First-principles data

r2SCAN run on MgRuBi (I4/mmm, tetragonal) finished: minimum Mg–Ru interatomic distance = 2.69 Å, minimum Ru–Bi interatomic distance = 2.82 Å
r2SCAN run on Mg2Ni5ZnB2 (P4/mbm, tetragonal) finished: minimum Ni–B interatomic distance = 2.03 Å, minimum Mg–B interatomic distance = 2.46 Å, minimum Ni–Zn interatomic distance = 2.48 Å
r2SCAN+U+rVV10 run on (NH4)2Cu3(PO3F)4 (P2_1/c, monoclinic) finished: minimum N–H interatomic distance = 1.03 Å, minimum P–O interatomic distance = 1.49 Å, minimum P–F interatomic distance = 1.56 Å, minimum Cu–O interatomic distance = 1.88 Å
r2SCAN run on Ra2Mg(BO3)2 (R-3m, rhombohedral) finished: minimum B–O interatomic distance = 1.39 Å, minimum Mg–O interatomic distance = 2.15 Å, minimum Ra–O interatomic distance = 2.79 Å
r2SCAN run on BaIr8P4 (I4/m) finished: minimum Ir–P interatomic distance = 2.22 Å, minimum Ba–P interatomic distance = 3.44 Å
r2SCAN run on ordered Zr0.5Ti0.5Ir (P4/mmm, tetragonal) finished: minimum Ti–Ir interatomic distance = 2.64 Å, minimum Zr–Ir interatomic distance = 2.93 Å
r2SCAN run on Ba2Ca6Ir (Fm-3m, cubic) finished: minimum Ca–Ir interatomic distance = 2.78 Å, minimum Ba–Ca interatomic distance = 4.10 Å
r2SCAN run on La2Pd4CuZn3 (P-4m2, tetragonal) finished: minimum Pd–Zn interatomic distance = 2.51 Å, minimum Pd–Cu interatomic distance = 2.56 Å, minimum La–Pd interatomic distance = 3.21 Å
r2SCAN+rVV10 run on C12H8FeN10 (C2/m, monoclinic) finished: minimum C–H interatomic distance = 1.08 Å, minimum C–N interatomic distance = 1.16 Å, shortest N–N bond length = 1.33 Å, minimum Fe–N interatomic distance = 1.92 Å
r2SCAN run on Y(TeO3)Cl (Pnma) finished: minimum Te–O interatomic distance = 1.85 Å, minimum Y–O interatomic distance = 2.18 Å, minimum Y–Cl interatomic distance = 2.78 Å
r2SCAN+rVV10 run on Sr2CaAs2 (P-3m1, trigonal) finished: minimum Sr–As interatomic distance = 3.05 Å, minimum Ca–As interatomic distance = 3.28 Å
r2SCAN run on ordered MgGa0.5Al4.5 (P4/mmm, tetragonal) finished: shortest Al–Al bond length = 2.85 Å, minimum Ga–Al interatomic distance = 2.85 Å, minimum Mg–Al interatomic distance = 2.88 Å